## w-Al0.75Sc0.25N:(Hf,C) with Hf substituting 4.17% of cations and C substituting 4.17% of anions, stress-free, one Al34Sc12Hf2C2N46 SQS, homogeneous ferroelectric reversal along the path through the layered-hexagonal nonpolar reference
r2SCAN results
remark: not checked against measurements
ferroelectric switching barrier: 115.1 meV per formula unit
total energy change on polarization reversal with the dopant configuration frozen: 1.8 meV per formula unit
Ps along c (ΔP/2): 110.8 μC/cm²

## wurtzite AlN containing 25 at.% dysprosium relative to total cations, stress-free, one Al36Dy12N48 SQS, homogeneous ferroelectric reversal along the path through the layered-hexagonal nonpolar reference
LDA results
remark: not checked against measurements
ferroelectric switching barrier: 206.5 meV per formula unit
total energy change on polarization reversal with the dopant configuration frozen: 10.0 meV per formula unit
Ps along c (ΔP/2): 114.3 μC/cm²

## ferroelectric orthorhombic (Pca2_1) ZrO2 with 1.56% uncompensated oxygen vacancies (per O site), (111) thin film, ε_biaxial = +2%, Zr32O63 supercell, coherent switching via Pbcm with oxygen passing through the cation layers
PBEsol results
remark: not checked against measurements
ferroelectric switching barrier: 145.6 meV per formula unit
total energy change on polarization reversal with the dopant configuration frozen: -0.1 meV per formula unit
Ps along c (ΔP/2): 69.3 μC/cm²

## w-Al0.67Sc0.33N:(Zn,O) with Zn substituting 4.17% of cations and O substituting 4.17% of anions, cell relaxed to zero stress, single Al30Sc16Zn2N46O2 SQS, lowest-energy polarization inversion path found with no imposed uniformity, 48 f.u.
HSE06 on r2SCAN+rVV10 geometries results
remark: not checked against measurements
ferroelectric switching barrier: 62.1 meV per formula unit

## wurtzite-type Zn0.67Mg0.33O containing 4.17 at.% substitutional sulfur on an anion basis, cell relaxed to zero stress, single Zn32Mg16O46S2 SQS, lowest-energy polarization inversion path found with no imposed uniformity, 48 f.u.
LDA results
remark: not checked against measurements
ferroelectric switching barrier: 59.0 meV per formula unit

## polar orthorhombic (Pca21) Hf0.5Zr0.5O2 with Ba on 3.12% of the cation sites and compensating vacancies on 1.56% of the O sites, (111) film at +2% biaxial strain, one quasi-random Zr16Hf15BaO63 cell, uniform polarization reversal with oxygen crossing the cation planes, through Pbcm
r2SCAN+rVV10 results
remark: not checked against measurements
ferroelectric switching barrier: 154.0 meV per formula unit
total energy change on polarization reversal with the dopant configuration frozen: 3.1 meV per formula unit
Ps along c (ΔP/2): 68.0 μC/cm²
out-of-plane spontaneous polarization: 38.7 μC/cm²

## Ho-substituted polar orthorhombic HfO2 with Ho on 12.5% of cation sites and 3.12% of the O sites vacant to compensate it, fully relaxed, one Hf28Ho4O62 SQS, uniform switching through the tetragonal P4_2/nmc structure
LDA results
remark: not checked against measurements
ferroelectric switching barrier: 32.1 meV per formula unit
total energy change on polarization reversal with the dopant configuration frozen: 31.5 meV per formula unit
Ps along c (ΔP/2): 38.3 μC/cm²

## wurtzite Al0.75Sc0.25N with As on 4.17% of the anion sites, stress-free, one quasi-random Al36Sc12N46As2 cell, uniform polarization reversal through the layered hexagonal structure
LDA results
remark: not checked against measurements
ferroelectric switching barrier: 162.3 meV per formula unit
total energy change on polarization reversal with the dopant configuration frozen: 37.2 meV per formula unit
Ps along c (ΔP/2): 111.9 μC/cm²

## polar orthorhombic (Pca21) Hf0.5Zr0.5O2 with Ti on 12.5% of the cation sites, (111) film at +2% biaxial strain, one quasi-random Hf14Zr14Ti4O64 cell, uniform polarization reversal through the tetragonal structure
r2SCAN+rVV10 results
remark: not checked against measurements
ferroelectric switching barrier: 37.9 meV per formula unit
total energy change on polarization reversal with the dopant configuration frozen: 8.7 meV per formula unit
Ps along c (ΔP/2): 42.8 μC/cm²
out-of-plane spontaneous polarization: 24.5 μC/cm²

## polar Pca2₁ phase of Hf0.5Zr0.5O2 with 6.25 cat.% Al and H on 3.12% of anion sites, zero stress, single Hf15Zr15Al2O62H2 SQS, homogeneous polarization switching via Pbcm, O ions crossing the cation planes
HSE06 on r2SCAN+rVV10 geometries results
remark: not checked against measurements
ferroelectric switching barrier: 189.9 meV per formula unit

## polar orthorhombic (Pca21) ZrO2 with Sn on 6.25% of the cation sites, (001) film at +2% biaxial strain, one quasi-random Zr30Sn2O64 cell, uniform polarization reversal with oxygen crossing the cation planes, through Pbcm
r2SCAN results
remark: not checked against measurements
ferroelectric switching barrier: 168.9 meV per formula unit
total energy change on polarization reversal with the dopant configuration frozen: 0.3 meV per formula unit
Ps along c (ΔP/2): 77.1 μC/cm²

## magnesium- and vanadium-codoped wurtzite AlN, with 8.33% and 4.17% of cation sites occupied, respectively, cell relaxed to zero stress, single Al42Mg4V2N48 SQS, lowest-energy polarization inversion path found with no imposed uniformity, 48 f.u.
LDA results
remark: not checked against measurements
ferroelectric switching barrier: 84.9 meV per formula unit

## polar orthorhombic (space group No. 29) Hf0.5Zr0.5O2 co-substituted with Al (3.12% of cation sites) and Gd (3.12% of cation sites) plus compensating O-site vacancies (1.56% of O sites), cell relaxed to zero stress, single Hf15Zr15AlGdO63 SQS, lowest-energy polarization inversion path found with no imposed uniformity, 32 f.u.
HSE06 on r2SCAN+rVV10 geometries results
remark: not checked against measurements
ferroelectric switching barrier: 27.3 meV per formula unit

## wurtzite-type ZnO containing 4.17 at.% substitutional selenium on an anion basis, no applied stress, Zn48O46Se2 supercell, polarization reversed uniformly by way of the layered hexagonal phase
r2SCAN+rVV10 results
remark: not checked against measurements
ferroelectric switching barrier: 145.0 meV per formula unit
total energy change on polarization reversal with the dopant configuration frozen: 0.0 meV per formula unit
Ps along c (ΔP/2): 83.5 μC/cm²

## Ga-substituted polar orthorhombic Hf0.5Zr0.5O2 with Ga on 12.5% of cation sites and 3.12% of the O sites vacant to compensate it, (001) film, -2% biaxial strain, one Hf14Zr14Ga4O62 SQS, lowest-barrier unconstrained switching path found, 32 f.u.
r2SCAN+rVV10 results
remark: not checked against measurements; may be too low
ferroelectric switching barrier: 29.4 meV per formula unit

## polar orthorhombic (Pca21) HfO2 with La on 6.25% of the cation sites and compensating vacancies on 1.56% of the O sites, (001) film at -1% biaxial strain, one quasi-random Hf30La2O63 cell, lowest unconstrained path found for polarization reversal in 32 formula units
r2SCAN results
remark: not checked against measurements
ferroelectric switching barrier: 33.5 meV per formula unit

## Eu-substituted polar orthorhombic Hf0.5Zr0.5O2 with Eu on 6.25% of cation sites and 1.56% of the O sites vacant to compensate it, unstressed, a single quasi-random Hf15Zr15Eu2O63 supercell, uniform P reversal in which polar and spacer layers trade places
LDA results
remark: not checked against measurements
ferroelectric switching barrier: 42.5 meV per formula unit
total energy change on polarization reversal with the dopant configuration frozen: 20.6 meV per formula unit
Ps along c (ΔP/2): 50.7 μC/cm²

## polar Pca2₁ phase of ZrO2 with 3.12 cat.% V and N on 1.56% of anion sites, cell relaxed to zero stress, single Zr31VO63N SQS, lowest-energy polarization inversion path found with no imposed uniformity, 32 f.u.
LDA results
remark: not checked against measurements
ferroelectric switching barrier: 27.4 meV per formula unit

## Mg-substituted polar orthorhombic HfO2 with Mg on 6.25% of cation sites and 3.12% of the O sites vacant to compensate it, ε = +2% (biaxial), (111) film, Hf30Mg2O62 SQS supercell, uniform P reversal along the tetragonal-mediated path
r2SCAN results
remark: not checked against measurements; the tetragonal structure is distorted
ferroelectric switching barrier: 34.8 meV per formula unit
total energy change on polarization reversal with the dopant configuration frozen: -4.9 meV per formula unit
Ps along c (ΔP/2): 40.8 μC/cm²